| Formula | Space group | System | Theory | Remark | Result |
|---|---|---|---|---|---|
| MgAu8Ga2 | P-1 | neutral interstitial gallium (Ga_i), supercell size: 33 atoms, reference: pure elements | r²SCAN+SOC | doubtful: it includes the strain energy of another functional's geometry | defect formation enthalpy ΔH_f 0.50 eV |
| Mo3Si4Ge2 | C2 | - | vdW-DF3-opt1 | - | computed energy band gap 0.00 eV |
| SnHgS2 | R-3m | - | r2SCAN meta-GGA | - | directionally averaged hole effective mass (harmonic mean) 0.717 m_0 |
| TiMnRuAl | F-43m | Zn substituting for Mn, 1 in 8 | PET-OMat-S (machine-learned potential) | - | energy of substitution 0.29 eV |
| IrIn3(010) slab | Pnma | slab thickness = 4.2 Å | r2SCAN meta-GGA | doubtful: it includes the strain energy of another functional's geometry | specific surface energy 0.97 J/m^2 |
| delafossite CuInO2 | R-3m | Br substituting for O, 1 in 14 | LAK | doubtful: it includes the strain energy of another functional's geometry | energy of substitution 4.28 eV |
| Ti3In | Fm-3m | neutral Ti vacancy (next to 8 Ti), 32-atom cell | PBEsol+DMFT | - | maximum long-time d-shell magnetic moment in the paramagnetic phase 1.200 μB; instantaneous d-shell moment (maximum over sites) 1.933 μB |
| Y3Sc3AsS5 | Cm | - | DFT (PBEsol) | - | aggregate compressional wave velocity V_P 6.135 km s⁻¹; v_t (polycrystal) 3.431 km s⁻¹; Θ_D (elastic) 424.2 K |